SiPCl (P1), -0.8% [001] uniaxial strain by PBE+D3(BJ) (remark: doubtful: it relaxed to a cell whose proportions differ from the given one's by over 8%) → average electron effective mass 0.85 m0